Computed values

Within DFT (r2SCAN), CuBe2GaSe4 [I-42m, tetragonal] is found to have a per-atom electron population of the occupied Cu(3d) states of 9.8, a normalized first moment of the occupied Cu 3d projected density of states about the VBM of -1.50 eV, a per-atom electron population of the occupied Ga(4s) states of 1.0, a normalized first moment of the occupied Ga 4s projected density of states about the VBM of -7.61 eV, a per-atom electron population of the occupied Ga(4p) states of 1.7 and a per-atom electron population of the occupied Se(4p) states of 4.5. Within DFT (r2SCAN), Y3Rh2Sn3 [Cmcm, orthorhombic] is found to have a 450 nm reflectance of 44 %, a 550 nm reflectance of 46 %, a 633 nm reflectance of 42 % and a 650 nm reflectance of 43 %.